compound & symmetry & case & functional & remark & result \\
\hline
low quartz (silica) & - & vacancy-magnesium pair (V$_\text{O}$–Mg$_\text{Si}$), charge -1, spin 1/2, about C1 symmetry, nucleus: O with 1 Si at 1.56 Å and 1 Mg at 1.85 Å, 3.99 Å from the atom with the most spin & DD-PBE0 on HSE06 geometries & - & isotropic ¹⁷O hyperfine coupling a -6.87 MHz; axial ¹⁷O hyperfine coupling b (A∥ = a + 2b) -1.26 MHz; quadrupole coupling eQVzz/h of ¹⁷O -2.86 MHz; net spin on the atom (in its Voronoi cell) 0.010 electrons \\
nickel monoaluminide & Pm$\bar{3}$m & one S atom captured by the Al monovacancy, S coordinated by 8 Ni and 6 Al & PBEsol on rescaled r2SCAN geometries & not checked against measurements; the lone vacancy reconstructs, with one Ni atom moved from its own site to a site of Al & binding energy of interstitial S to the vacancy (positive if they attract, without zero-point energy) 3.75 eV; binding energy of interstitial S to the vacancy (positive if they attract, with zero-point energy from r2SCAN) 3.81 eV \\
clean (110) surface of tungsten & - & reaction [C2H3O2]* + HfCl4 → Cl* + [C2H3O2]HfCl3* at a full inhibitor layer of acetic acid (bound by AcOH → C2H3O2* + ½ H2; 7.4 per nm²), less one molecule per cell,, 1.48 nm² surface unit cell, gas-phase pressure of 10 Pa & transition-state theory on optB88-vdW//r2SCAN+rVV10 & not checked against measurements; with estimated vibrations & Arrhenius activation energy of the reaction from the adsorbed state (250 °C) 1.23 eV; log10 of the rate constant of the reaction from the adsorbed state in s⁻¹ (250 °C) -0.5; log10 of the reverse rate constant in s⁻¹ (250 °C) 10.3; log10 of the forward rate per site in s⁻¹, ignoring the reverse reaction (250 °C) -9.4 \\
adsorbed SiOC(CF$_3$)(CHC(CF$_3$)(O)) on Rh(211) & - & - & rev-vdW-DF2 & this method missed its lab check & formation energy (against H2O(g), CH4(g), SiH4(g), HF(g) and H2(g)) 5.22 eV \\